* BeB2C2 [Pnnm]: r2SCAN meta-GGA formation enthalpy 0.0 eV/atom
* CdZn3Se3Te [R3m]: r²SCAN+rVV10 formation enthalpy -0.7 eV/atom
* Zr3TiPb2O4 [Amm2]: DFT (PBEsol) (remark: doubtful) formation enthalpy -2.1 eV/atom
* LuYRu2Si2 [P4mm]: HSE06 hybrid DFT formation enthalpy -1.0 eV/atom
* Y2Ag2Se3S [Cm]: revTPSS (remark: doubtful: it includes the strain energy of another functional's geometry) formation enthalpy -1.3 eV/atom
* Pt7Ga [Fm-3m]: PET-OMat-S (machine-learned potential) formation enthalpy -0.2 eV/atom
* Fe2P-type Pd2Ge: r²SCAN+rVV10 (remark: doubtful: it includes the strain energy of another functional's geometry) formation enthalpy -0.5 eV/atom
* MoGeSi [P-62m]: HSE06 hybrid DFT formation enthalpy 0.2 eV/atom
* Co2SbAsO2 [P21]: r²SCAN+rVV10 formation enthalpy -0.6 eV/atom
* K4NiSb2S8 [P-1]: r2SCAN meta-GGA formation enthalpy -0.8 eV/atom
* Ga2AlInN2As2 [Pm]: HSE06 hybrid DFT formation enthalpy -0.4 eV/atom
* Rb2N3I [P4/mbm]: r2SCAN meta-GGA formation enthalpy -0.7 eV/atom